## H at the Σ3(112)[1-10] symmetric tilt GB in fcc Rh, solute coverage 1.41 atoms/nm²
RPBE results
remark: the same calculation in r2SCAN missed its lab check
segregation energy from its most stable site in bulk Rh (negative if bound) (most stable site): -0.22 eV